Calculated properties

formula, space group, system, method, remark, energy of substitution [eV]
WMoS3Se, -, "Br substituting for Se in a sheet, 1 in 6", TM, doubtful: it includes the strain energy of another functional's geometry, 1.4
orthorhombic Sc4In3N7, "Imm2, No. 44", "As-for-N substitution (site 3 of 7), 1 in 14", r²SCAN+D3(BJ), -, 3.7
rhombohedral HfGe4SiN8, "R3m, No. 160", "C-for-N substitution (next to 1 Si), 1 in 32", PBEsol, -, 3.4
Cd3Hg3Se2Te4, P1, "Bi substituting for Te (4-fold site), 1 in 8", BLYP, doubtful: it includes the strain energy of another functional's geometry, 1.1
vacancy-ordered double perovskite rubidium hexaiodopalladate, -, "Cs-for-Rb substitution, 1 in 8", SevenNet-0 (machine-learned potential), -, -0.2
trigonal VPt3S8, "P-3m1, No. 164", "Nb-for-Pt substitution (site 1 of 2), 1 in 9", r²SCAN+rVV10, -, -1.0
tetragonal Ta4Nb3V, "P4/mmm, No. 123", "Pb-for-Nb substitution (14-fold site), 1 in 12", rev-vdW-DF2, doubtful: it includes the strain energy of another functional's geometry, 1.2
B1 zirconium mononitride, -, "Ta-for-Zr substitution, 1 in 27", r2SCAN, -, 2.0
monoclinic In3SbS6, "P21/m, No. 11", "Pb-for-Sb substitution, 1 in 4", PBEsol, -, 0.3
hexagonal molybdenum mononitride, "P63/mmc, No. 194", "Ga-for-Mo substitution (site 1 of 2), 1 in 16", PBEsol, -, 2.2
tetragonal AgCd2GaTe4, "I-42m, No. 121", "Al-for-Ga substitution, 1 in 4", SevenNet-l3i5 (machine-learned potential), -, -0.3
tetragonal cadmium indate, "I41/amd, No. 141", "Mg-for-Cd substitution, 1 in 4", HSE06, -, -2.9